Computed values

1. rhombohedral PbCdTe2 (lead cadmium telluride) (R-3m), (11-20) face, 8.8 Å film: PBEsol mean distance to the nearest neighbour 2.851 Å, distance between the film's outermost nuclei 7.417 Å, shortest distance between two atoms 2.777 Å
2. trigonal K2PtC2 (potassium platinum carbide) (P-3m1), P substitutional on C, 1 in 12: rev-vdW-DF2 calculated widest gap near the Fermi level 0.634 eV, calculated gap between filled and empty levels 0.000 eV